Calculations on the etch step (*O)3SiBr + HF(g) + H2O(g) → (*O)2SiBrF + *OH + H2O(g) (HF breaking the Si-O back bond, with H2O as the proton's relay) on α-cristobalite SiO₂(101) at a single-silanol coverage of 4.9 groups/nm² (lateral cell size: 1.63 nm²) with r²SCAN+rVV10 (remark: this method missed its lab check on barriers; a better way to the gas may need less) yield an overall barrier (largest rise from any state to a later one, desorption included) of 1.98 eV.
With HSE06-D3(BJ)//r²SCAN+rVV10, we obtain for the reaction O-H* + Hf(NEt2)4 → O-Hf(NEt2)3* + HNEt2 (first ligand exchange) on hydroxylated HfO₂ (monoclinic) (1̄11), 2.3 terminal + 2.3 bridging OH/nm^2 (1.31 nm² simulation cell) (remark: r2SCAN+rVV10 missed its lab check on barriers; crowded by its periodic images; includes a rearrangement after desorption) an overall barrier (largest rise from any state to a later one, desorption included) of 0.04 eV.
With r²SCAN+rVV10, we obtain for the etch step *RuO2 + *F → RuO2F(g) (the Ru is an adatom, and takes F from the terrace) on Ru(0001) bearing 4.0 terrace F per nm² (in-plane supercell area: 1.01 nm2) (remark: not checked against measurements; a lower path may exist; the open-shell product is less sure; the products lie above the transition state; the saddle covers only part of the step) an overall barrier (largest rise from any state to a later one, desorption included) of 4.73 eV.
With r²SCAN+rVV10 on rescaled rev-vdW-DF2 geometries, we obtain for outward diffusion of N at the Rh(111) surface (the most weakly bound atom of an adsorbed layer of 10.6 N atoms/nm² (6 per cell), with the others left on the surface, from its most stable site up to 2.15 Å deep to that on the surface) (remark: not checked against measurements; the slab may have a lower magnetic state; the saddle leads to a state with a displaced host atom) an overall barrier (without zero-point energy) of 1.24 eV.
Calculations on outward diffusion of N at the stepped Mo(321) surface (1.8 N atoms/nm², from its most stable site up to 2.15 Å deep to that on the surface) with rev-vdW-DF2 yield an overall barrier (without zero-point energy) of 0.85 eV, a zero-point correction to the barrier of -0.02 eV and a rate prefactor (300 °C) of 6.9e+12 s⁻¹.
With RPBE on rescaled rev-vdW-DF2 geometries, we obtain for outward migration of oxygen at Cu(111) (2.0 × 10¹⁴ O atoms/cm², migration from the most favorable site 2.15–4.3 Å deep to the most favorable one no deeper than 2.15 Å) an overall barrier (without zero-point energy) of 0.75 eV.
With BEEF-vdW on rescaled rev-vdW-DF2 geometries, we obtain for outward diffusion of N at the Ir(111) surface (the most weakly bound atom of an adsorbed layer of 10.3 N atoms/nm² (6 per cell), with the others left on the surface, from its most stable site 2.15 to 4.3 Å deep to that up to 2.15 Å deep) (remark: not checked against measurements) an overall barrier (without zero-point energy) of 1.22 eV.
Calculations on outward migration of nitrogen at Ta(110) (1.6 × 10¹⁴ N atoms/cm², migration from the most favorable site 2.15–4.3 Å deep to the most favorable one no deeper than 2.15 Å) with RPBE on rescaled rev-vdW-DF2 geometries yield an overall barrier (without zero-point energy) of 1.86 eV.
With r²SCAN+rVV10, we obtain for the reaction H* + H* → H2(g) (recombinative desorption; both atoms leave one Si atom) with both atoms from the first of two neighbouring top atoms that aren't dimerised (SiH-H and SiH-H) on hydrogen-covered silicon (001)-2×1 surface with its in-plane lattice parameter changed by +1.5% (2.44 nm² simulation cell) (remark: this method missed its lab check on barriers; includes a rearrangement after desorption) an overall barrier (largest rise from any state to a later one, desorption included) of 1.97 eV.
Calculations on inward hopping of O at the W (110) facet (1.8 O atoms/nm², from its most stable site on the surface to that 2.15 to 4.3 Å deep) with r²SCAN+rVV10 on rescaled rev-vdW-DF2 geometries yield an overall barrier (without zero-point energy) of 5.66 eV.